crystal & method & remark & result \\
\hline
amorphous Al55Ca26P19 oxide & r²SCAN with HSE06's shift & a learned potential made the glass & theoretical Tauc-plot optical bandgap 6.12 eV; n at 633 nm 1.633 \\
amorphous Se$_{0.66}$Si$_{0.34}$ & r²SCAN with HSE06's shift & a learned potential made the glass; this method failed a lab check: Tauc gap, between like materials & theoretical Tauc-plot optical bandgap 2.58 eV \\
amorphous Si$_{0.57}$B$_{0.43}$O$_{1.78}$ & r²SCAN with HSE06's shift & a learned potential made the glass & theoretical Tauc-plot optical bandgap 8.27 eV; n at 633 nm 1.463 \\
amorphous Ca$_{0.5}$Al$_{0.28}$Si$_{0.22}$O$_{1.36}$ & r²SCAN with HSE06's shift & a learned potential made the glass & theoretical Tauc-plot optical bandgap 5.59 eV; n at 633 nm 1.679 \\
amorphous silicon aluminum oxynitride (Al/(Si+Al) = 0.12, N/(N+O) = 0.53) & r²SCAN with HSE06's shift & a learned potential made the glass & theoretical Tauc-plot optical bandgap 5.03 eV; n at 633 nm 1.801 \\
amorphous Sn$_{0.44}$Al$_{0.32}$In$_{0.24}$O$_{1.72}$ & r²SCAN with HSE06's shift & a learned potential made the glass & theoretical Tauc-plot optical bandgap 2.84 eV; n at 633 nm 1.958 \\
amorphous Te$_{0.38}$As$_{0.24}$Se$_{0.23}$Ge$_{0.15}$ & r²SCAN with HSE06's shift & a learned potential made the glass; this method failed a lab check: Tauc gap, between like materials & theoretical Tauc-plot optical bandgap 0.853 eV \\
amorphous As35Sb25S24Te16 & r²SCAN with HSE06's shift & a learned potential made the glass; this method failed a lab check: Tauc gap, between like materials & theoretical Tauc-plot optical bandgap 0.877 eV \\
amorphous Hf$_{0.46}$Al$_{0.24}$La$_{0.24}$Ti$_{0.06}$O$_{1.76}$ & r²SCAN with HSE06's shift & a learned potential made the glass & theoretical Tauc-plot optical bandgap 4.64 eV; n at 633 nm 2.023 \\
amorphous Ge34Ga24Se42 & r²SCAN with HSE06's shift & a learned potential made the glass; this method failed a lab check: Tauc gap, between like materials & theoretical Tauc-plot optical bandgap 0.856 eV \\
amorphous Ti$_{0.89}$Ge$_{0.11}$O$_x$ & r²SCAN with HSE06's shift & a learned potential made the glass & theoretical Tauc-plot optical bandgap 4.09 eV; n at 633 nm 2.325 \\
amorphous Ta$_{0.38}$Al$_{0.36}$Ti$_{0.26}$O$_{2.01}$ & r²SCAN with HSE06's shift & a learned potential made the glass & theoretical Tauc-plot optical bandgap 4.42 eV; n at 633 nm 2.012 \\
amorphous Ti$_{0.55}$Hf$_{0.45}$O$_2$ & r²SCAN with HSE06's shift & a learned potential made the glass & theoretical Tauc-plot optical bandgap 4.17 eV; n at 633 nm 2.294 \\
amorphous Ge50Te33S17 & r²SCAN with HSE06's shift & a learned potential made the glass; this method failed a lab check: Tauc gap, between like materials & theoretical Tauc-plot optical bandgap 0.440 eV \\
amorphous Zr68Ti13Al12Hf7 oxide & r²SCAN with HSE06's shift & a learned potential made the glass & theoretical Tauc-plot optical bandgap 4.43 eV; n at 633 nm 2.181 \\
amorphous Si$_{0.87}$Zr$_{0.13}$O$_x$ & r²SCAN with HSE06's shift & a learned potential made the glass & theoretical Tauc-plot optical bandgap 6.05 eV; n at 633 nm 1.527 \\
amorphous Pb50Si50 oxide & r²SCAN with HSE06's shift & a learned potential made the glass & theoretical Tauc-plot optical bandgap 3.97 eV; n at 633 nm 1.950 \\
amorphous Si$_{0.38}$S$_{0.32}$Ge$_{0.3}$ & r²SCAN with HSE06's shift & a learned potential made the glass; this method failed a lab check: Tauc gap, between like materials & theoretical Tauc-plot optical bandgap 1.24 eV \\
amorphous Al$_{0.42}$Zr$_{0.37}$Hf$_{0.21}$O$_{1.79}$ & r²SCAN with HSE06's shift & a learned potential made the glass & theoretical Tauc-plot optical bandgap 5.38 eV; n at 633 nm 1.988 \\
amorphous Zr49Ti40Y11 oxide & r²SCAN with HSE06's shift & a learned potential made the glass & theoretical Tauc-plot optical bandgap 4.47 eV; n at 633 nm 2.242 \\
amorphous Te$_{0.64}$Ge$_{0.22}$In$_{0.14}$ & r²SCAN with HSE06's shift & a learned potential made the glass; this method failed a lab check: Tauc gap, between like materials & theoretical Tauc-plot optical bandgap 0.651 eV \\
amorphous Si77B23 oxynitride with 45% N & r²SCAN with HSE06's shift & a learned potential made the glass & theoretical Tauc-plot optical bandgap 5.12 eV; n at 633 nm 1.721 \\
amorphous Te$_{0.49}$Ge$_{0.35}$Sb$_{0.16}$ & r²SCAN with HSE06's shift & a learned potential made the glass; this method failed a lab check: Tauc gap, between like materials & theoretical Tauc-plot optical bandgap 0.348 eV \\
amorphous Si$_{0.71}$P$_{0.18}$Y$_{0.11}$O$_{2.03}$ & r²SCAN with HSE06's shift & a learned potential made the glass & theoretical Tauc-plot optical bandgap 7.09 eV; n at 633 nm 1.537 \\
amorphous Zr81Hf11Ge8 oxide & r²SCAN with HSE06's shift & a learned potential made the glass & theoretical Tauc-plot optical bandgap 5.08 eV; n at 633 nm 2.170 \\
amorphous Hf$_{0.65}$Ti$_{0.18}$La$_{0.17}$O$_{1.92}$ & r²SCAN with HSE06's shift & a learned potential made the glass & theoretical Tauc-plot optical bandgap 4.64 eV; n at 633 nm 2.099 \\
amorphous Ta$_{0.73}$Al$_{0.21}$Ti$_{0.06}$O$_{2.26}$ & r²SCAN with HSE06's shift & a learned potential made the glass & theoretical Tauc-plot optical bandgap 4.73 eV; n at 633 nm 2.004 \\
amorphous Zr$_{0.68}$La$_{0.32}$O$_{1.84}$ & r²SCAN with HSE06's shift & a learned potential made the glass & theoretical Tauc-plot optical bandgap 5.19 eV; n at 633 nm 2.140 \\
amorphous Al44Y23Hf19Si14 oxynitride with 8% N & r²SCAN with HSE06's shift & a learned potential made the glass & theoretical Tauc-plot optical bandgap 5.00 eV; n at 633 nm 1.857 \\
amorphous Ge18Ga16Te35S31 & r²SCAN with HSE06's shift & a learned potential made the glass; this method failed a lab check: Tauc gap, between like materials & theoretical Tauc-plot optical bandgap 0.906 eV \\
amorphous silicon strontium oxynitride (Sr/(Si+Sr) = 0.12, N/(N+O) = 0.83) & r²SCAN with HSE06's shift & a learned potential made the glass & theoretical Tauc-plot optical bandgap 4.62 eV; n at 633 nm 1.972 \\
amorphous Ti$_{0.38}$Zr$_{0.33}$La$_{0.29}$O$_{1.86}$ & r²SCAN with HSE06's shift & a learned potential made the glass & theoretical Tauc-plot optical bandgap 4.49 eV; n at 633 nm 2.187 \\